Simulation summary

According to DD-PBE0 on HSE06 geometries, a molybdenum-for-indium substitution (Mo_In) in cubic In2O3 (charge +2, spin 1/2, on the In site with 6 O at a mean 2.19 Å, about C2 symmetry, nucleus: In with 6 O at 2.16 to 2.31 Å, 3.82 Å from the atom with the most spin, mean of 2 alike) has a quadrupole coupling eQVzz/h of ¹¹⁵In of 172 MHz and a net spin on the atom (in its Voronoi cell) of 0.001 electrons.